{"compound": "gaseous 1-C6H12⁺", "system": "doublet, cation of: 1-hexene", "method": "ωB97X-D3(BJ)", "Hirshfeld spin population on the CH group": 0.23, "Hirshfeld spin population on the CH3 group": 0.02}